Computed values

YNbS4 (I41/a) / DFT-r2SCAN / harmonic mean of the directional hole effective masses: 1.005 m_e
Sr2MgCrO6 (I4/m) / TASK (remark: doubtful) / harmonic mean of the directional hole effective masses: 1.445 m_e
Al4GeAs2Se (I-42m) / DFT-PBEsol (remark: doubtful) / harmonic mean of the directional hole effective masses: 0.502 m_e
RbBrCl₂ (#166) / DFT (LDA) / harmonic mean of the directional hole effective masses: 1.442 m_e / Hill shear modulus: 9.13 GPa / VRH Young's modulus: 23.82 GPa / C11: 34.47 GPa / C12: 15.68 GPa
InAl4As4Sb (Imm2) / DFT (LDA) / harmonic mean of the directional hole effective masses: 0.185 m_e
Mg₂SnRb₂Te₄ (#12) / DFT-PBEsol / harmonic mean of the directional hole effective masses: 0.641 m_e / Hill shear modulus: 11.84 GPa / VRH Young's modulus: 29.83 GPa / ν_VRH: 0.260 / polycrystalline longitudinal sound velocity: 2.860 km s⁻¹
Zn₃S₂Te (#186) / PBEsol+D3(BJ) / harmonic mean of the directional hole effective masses: 0.288 m_e
ScLu₃N₂O₃ (#8) / DFT-PBEsol / harmonic mean of the directional hole effective masses: 2.490 m_e / Hill shear modulus: 64.07 GPa / VRH Young's modulus: 165.9 GPa / highest phonon frequency at q = 0 for the cell used in the calculation: 715.2 cm^-1 / Lu₄N₂O₃–Sc₄N₂O₃ mixing energy (C2/m endmembers as reference): 4.184 meV atom⁻¹ / ν_VRH: 0.294
HfSe2BrCl (P1) / HLE17 (remark: doubtful) / harmonic mean of the directional hole effective masses: 2.441 m_e
AuAgCuNa₃C₆ (#8) / DFT-r2SCAN / harmonic mean of the directional hole effective masses: 1.140 m_e / highest phonon frequency at q = 0 for the cell used in the calculation: 2020 cm^-1 / Na₃Ag₂AuC₆–Na₃Cu₂AuC₆ mixing energy (C2/m endmembers as reference): 0.706 meV atom⁻¹
RhLiSe₂ (#164) / DFT-r2SCAN / harmonic mean of the directional hole effective masses: 0.863 m_e
Na2CaSnBr6 (R3) / DFT-r2SCAN / harmonic mean of the directional hole effective masses: 4.079 m_e
BaIn2O4 (I41/amd) / EV93 (remark: doubtful) / harmonic mean of the directional hole effective masses: 4.858 m_e
Na3Ag2AuC6 (C2/m) / vdW-DF2 / harmonic mean of the directional hole effective masses: 1.051 m_e / NaAgC₂–NaAuC₂ mixing energy (P4/mmm endmembers as reference): -2.633 meV atom⁻¹
HgPdF₆ (#148) / PBEsol+U (remark: doubtful) / harmonic mean of the directional hole effective masses: 3.058 m_e
Cd₂Tl₃Cl₇ (#139) / HISS+SOC (remark: doubtful) / harmonic mean of the directional hole effective masses: 1.381 m_e
CdLiRbS₂ (#119) / DFT (LDA) / harmonic mean of the directional hole effective masses: 0.586 m_e
ordered Na₀.₅Li₀.₅GaSe₂ (#82) / DFT (LDA) / harmonic mean of the directional hole effective masses: 0.475 m_e
magnesium thiogallate (#111) / PBEsol+D3(BJ)-ATM (remark: doubtful) / harmonic mean of the directional hole effective masses: 0.973 m_e
InZnMoF₆ (#149) / DFT-r2SCAN / harmonic mean of the directional hole effective masses: 3.146 m_e / largest atomic spin magnetic moment: 1.994 μB
Al4AsSb3 (P3m1) / vdW-DF-cx / harmonic mean of the directional hole effective masses: 0.217 m_e
Cs₃FI₂ (#164) / TASK (remark: doubtful) / harmonic mean of the directional hole effective masses: 2.106 m_e
NaAgLiRhH6 (P3m1) / r2SCAN+D3(BJ)-ATM / harmonic mean of the directional hole effective masses: 0.765 m_e / highest phonon frequency at q = 0 for the cell used in the calculation: 1911 cm^-1
K2NaLiZn2Se4 (C222) / TASK (remark: doubtful) / harmonic mean of the directional hole effective masses: 1.021 m_e